- gaseous Si(OtBu)2, name: bis(tert-butoxo)silicon: binary-encounter-Bethe (BEB) theory on Hartree-Fock orbitals with an ωB97M-V threshold (remark: not checked against measurements) peak total electron-impact ionization cross section 26.2 Å², electron energy at the peak of the ionization cross section 78 eV
- gaseous Lu(OH), name: hydroxolutetium: binary-encounter-Bethe (BEB) theory on Hartree-Fock orbitals with an ωB97M-V threshold (remark: not checked against measurements; Hartree-Fock's electronic state may differ from DFT's) peak total electron-impact ionization cross section 6.84 Å², electron energy at the peak of the ionization cross section 64 eV
- gaseous MgF2, name: magnesium difluoride: binary-encounter-Bethe (BEB) theory on Hartree-Fock orbitals with an ωB97M-V threshold (remark: not checked against measurements; its ionization threshold is unsure; may be too high, from the shift of the highest orbital) peak total electron-impact ionization cross section 4.64 Å², electron energy at the peak of the ionization cross section 100 eV
- gaseous TeO(OH)2, name: dihydroxooxotellurium: binary-encounter-Bethe (BEB) theory on Hartree-Fock orbitals with an ωB97M-V threshold (remark: not checked against measurements) peak total electron-impact ionization cross section 8.53 Å², electron energy at the peak of the ionization cross section 88 eV
- gaseous AsClBr2, name: dibromochloroarsine: binary-encounter-Bethe (BEB) theory on Hartree-Fock orbitals with an ωB97M-V threshold (remark: not checked against measurements) peak total electron-impact ionization cross section 14.1 Å², electron energy at the peak of the ionization cross section 64 eV
- gaseous TiCl3(OH), name: trichloro(hydroxo)titanium: binary-encounter-Bethe (BEB) theory on Hartree-Fock orbitals with an ωB97M-V threshold (remark: not checked against measurements; Hartree-Fock's electronic state may differ from DFT's) peak total electron-impact ionization cross section 13.3 Å², electron energy at the peak of the ionization cross section 77 eV
- gaseous V(SH)2, name: bis(sulfanyl)vanadium: binary-encounter-Bethe (BEB) theory on Hartree-Fock orbitals with an ωB97M-V threshold (remark: not checked against measurements; its ionization threshold is unsure; Hartree-Fock's electronic state may differ from DFT's) peak total electron-impact ionization cross section 11.9 Å², electron energy at the peak of the ionization cross section 62 eV
- gaseous AlEt2, name: diethylaluminium: binary-encounter-Bethe (BEB) theory on Hartree-Fock orbitals with an ωB97M-V threshold (remark: not checked against measurements) peak total electron-impact ionization cross section 15.1 Å², electron energy at the peak of the ionization cross section 66 eV
- gaseous Ru(C6H6)2, name: bis(benzene)ruthenium: binary-encounter-Bethe (BEB) theory on Hartree-Fock orbitals with an ωB97M-V threshold (remark: not checked against measurements; Hartree-Fock's electronic state may differ from DFT's) peak total electron-impact ionization cross section 32.4 Å², electron energy at the peak of the ionization cross section 74 eV
- gaseous NsBu2, name: di-sec-butylaminyl radical: binary-encounter-Bethe (BEB) theory on Hartree-Fock orbitals with an ωB97M-V threshold peak total electron-impact ionization cross section 22.6 Å²
- gaseous MgF(NH2), name: amidofluoromagnesium: binary-encounter-Bethe (BEB) theory on Hartree-Fock orbitals with an ωB97M-V threshold (remark: not checked against measurements) peak total electron-impact ionization cross section 6.02 Å², electron energy at the peak of the ionization cross section 81 eV
- gaseous SiMe3(OH), name: hydroxytrimethylsilane: binary-encounter-Bethe (BEB) theory on Hartree-Fock orbitals with an ωB97M-V threshold (remark: not checked against measurements) peak total electron-impact ionization cross section 13.3 Å², electron energy at the peak of the ionization cross section 76 eV
- gaseous tBuNH2, name: tert-butylamine: binary-encounter-Bethe (BEB) theory on Hartree-Fock orbitals with an ωB97M-V threshold peak total electron-impact ionization cross section 13.2 Å²
- gaseous GeMe(NMe2), name: (dimethylamido)(methyl)germanium: binary-encounter-Bethe (BEB) theory on Hartree-Fock orbitals with an ωB97M-V threshold (remark: not checked against measurements) peak total electron-impact ionization cross section 14.5 Å², electron energy at the peak of the ionization cross section 69 eV
- gaseous Cu(OH)2, name: dihydroxocopper: binary-encounter-Bethe (BEB) theory on Hartree-Fock orbitals with an ωB97M-V threshold (remark: not checked against measurements; its ionization threshold is unsure; Hartree-Fock's electronic state may differ from DFT's) peak total electron-impact ionization cross section 6.47 Å², electron energy at the peak of the ionization cross section 104 eV
- gaseous B(iPr)Cl2, name: dichloro(isopropyl)borane: binary-encounter-Bethe (BEB) theory on Hartree-Fock orbitals with an ωB97M-V threshold (remark: not checked against measurements) peak total electron-impact ionization cross section 15.5 Å², electron energy at the peak of the ionization cross section 74 eV